First-principles data

ThSi2-type BaGe2 (I41/amd) by RPBE (remark: doubtful: it includes the strain energy of another functional's geometry) -> formation energy from the elements -0.45 eV atom⁻¹
SnGeSeTe (No. 6), 2D form, 1 layer by HSE06@PBE -> computed minimum direct band gap 1.256 eV